First-principles data

Calculations on CH2CHCCH adsorbed on Ir(100) with rev-vdW-DF2 yield a shortest bond from adsorbate C to surface Ir of 2.04 Å, a C-H bond length within the adsorbate of 1.10 Å and a longest C-C bond length within the adsorbate of 1.49 Å.